DFT results

r²SCAN predicts that hexagonal LiAgC₂ in P-6m2 ((0001) biaxial strain, ε = +3%) has a cell volume per atom of 17.3 A^3/atom.
PET-OMat-S (machine-learned potential) gives orthorhombic CdGePSb in I2₁2₁2₁ a B_0 of 48 GPa.
GGA-PBEsol gives NbRhAuZn in I-4m2 a cell volume per atom of 15.1 A^3/atom.
HSE06 predicts that cubic Rb₂AgRhCl₆ in Fm-3m has a formation energy per atom of -1.31 eV/atom.
HLE17 gives 1:2 ordered perovskite Ba₃MgTa₂O₉ (at p = 3 GPa) (remark: doubtful) a directional harmonic mean hole mass ⟨1/m_h*⟩⁻¹ of 1.538 m0.
GGA-PBEsol gives monoclinic Y₃Hg₄Al₂ in C2/m a formation energy per atom of -0.57 eV/atom.
MACE-MPA-0 (machine-learned potential) predicts that trigonal Mn₃STe₂ in P3m1 has a formation energy per atom of -0.23 eV/atom.
r2SCAN+SOC predicts that tetragonal Cr₂PtPdNi₂ in P4/mmm (remark: not the ground state; doubtful) has a DOS within ~0.2 eV of E_F of 1.016 states/eV per atom.
PET-OMat-S (machine-learned potential) predicts that CaIr2Pb7 in I4/mmm has a lowest zone-centre optic mode frequency (negative when imaginary) of 30.54 cm^-1.
r²SCAN predicts that monoclinic Rb₄RuO₄ in C2/m (constrained to the Cs₄RuO₄ lattice) has a net spin moment of 0.22 μ_B/atom.
HSE06 gives tetragonal Sc₄ZrAg in P4/mmm (+2.4% equibiaxial strain in (001), other strain components zero) a DOS within ~0.2 eV of E_F of 0.820 states/eV per atom, a strain energy per atom of 12.60 meV/atom and a mean in-plane stress σ_∥ (positive = tensile) of 3.384 GPa.
LDA predicts that monoclinic ordered Cu₂Sn₀.₅Ge₀.₅Te₃ in Cm (+1% [010] uniaxial strain, lateral dimensions fixed) has a DOS within ~0.4 eV of E_F of 0.242 states/eV per atom.